DFT results

one Bi atom on free-standing monolayer 1H-MoS2 with Nb in place of one Mo, at the transition state for passing through by r2SCAN+rVV10 → magnitude of z relative to the sheet midplane 0.24 Å, QTAIM charge of Bi 0.71 e, m_Hirshfeld(Bi) 0.00 μ_B, net magnetic moment (spin) 0 μ_B, nearest-neighbor Bi–S distance 2.48 Å, nearest-neighbor Bi–Nb distance 2.82 Å
aqueous-phase reaction between HF and Si(OH)3(OP(O)(OH)2) producing P(O)F(OH)2 and Si(OH)4, undissociated solutes at 1 mol L⁻¹ in pure water, no explicit solvent molecules by LC-ωPBE-D3(BJ)/SMD//B3LYP-D4 (remark: checked against only a few measurements; the continuum hydrates HF too weakly) → ΔG of reaction (25 °C) -12.0 kJ mol⁻¹
O3 adsorbed on bare Cu(100), coverage 0.99 per nm², intact by vdW-DF2 (remark: the same calculation in r2SCAN+rVV10 missed its lab check; at best metastable, as a reacted form is lower in r2SCAN+rVV10) → E_ad (negative values indicate attraction to the surface) -3.11 eV
alpha-Al2O3, interstitial oxygen neighboring an interstitial hydrogen atom, charge -1, C1 symmetry, atom: the defect's H, with 1 O as neighbours by r2SCAN → on-site IFC along the stiffest principal axis (rest of the lattice fixed) 32.3 eV/Å², second-largest eigenvalue of the single-atom Hessian (all other atoms frozen) 5.59 eV/Å², on-site force constant along the softest direction (all other atoms fixed) 3.14 eV/Å², H − D isotopic difference in harmonic zero-point vibrational energy (ZPVE) 90 meV
on-surface decomposition Co(CH3NC(CH3)NCH2)* → Co* + CH3NC(CH3)NCH2* over Co/Si-terminated CoSi(100) by r2SCAN+rVV10//rev-vdW-DF2 (remark: the same calculation in rev-vdW-DF2 missed its lab check; the energy of spin polarization is rev-vdW-DF2's; the slab's lower magnetic state isn't used) → transition-state energy relative to the adsorbed reactant 0.95 eV
subsurface oxygen occupying an interstitial position in Si-terminated C54-type TiSi2(111), axes a < b < c, 1.5 O atoms/nm², most stable site 2.15 to 4.3 Å deep by r2SCAN+rVV10 on rescaled rev-vdW-DF2 geometries (remark: the same calculation in rev-vdW-DF2 missed its lab check on pure metals; the clean surface is partly reconstructed) → oxygen absorption energy from H2O gas with release of H2 gas (positive = endothermic) 0.76 eV, energy difference ΔE with respect to O at the surface adsorption site 1.93 eV
am-InGaZnO4, O atom (bonded to 1 In and 2 Ga; 3.62 Å from the defect) at an O vacancy holding one H (charge -1; as H on metal; the missing O was bonded to 3 In and 1 Zn; nearest metals Zn at 1.6 Å, In at 2.0 Å, In at 2.3 Å, In at 2.5 Å and Ga at 3.6 Å) by HSE06 on r2SCAN geometries (remark: such values missed their lab check; a learned potential made the glass; metals trap two of the electrons, and in HSE06 such forms are almost never as stable as charge +1) → ¹⁷O quadrupolar coupling constant C_Q 5.84 MHz
LuSi [No. 63], Si_Lu–V_Lu defect complex by RPBE (remark: the same calculation in r2SCAN missed its lab check on diffusion in compounds; its lowest form is 2 × Lu vacancy plus Si interstitial; a lower path may exist) → migration barrier along the a axis 1.50 eV, E_a for diffusion ∥ a, including the formation energy, stoichiometric material at 300 °C 5.67 eV, migration barrier along the a axis relative to the lowest metastable state on the path 1.44 eV, transition-state energy for migration along the a axis, referenced to the unreconstructed defect 1.50 eV, migration barrier along b 1.81 eV, activation energy for diffusion along b (formation + migration), stoichiometric crystal at 300 °C 5.97 eV